Q: What does r2SCAN meta-GGA give for SrPt2Zn2 (I4/mmm)?
A: The spectral width of the indefinite-permittivity range is 0.00 eV and the interband ε<sub>2</sub> averaged over 800–2500 nm is 33.

Q: What does r²SCAN+U+rVV10 give for PdFe<sub>2</sub>CsCl<sub>8</sub> (C2/m)?
A: The first-neighbor distance r(Fe–Cl) is 2.18 angstrom, the first-neighbor distance r(Pd–Cl) is 2.41 angstrom and the first-neighbor distance r(Cs–Cl) is 3.45 angstrom.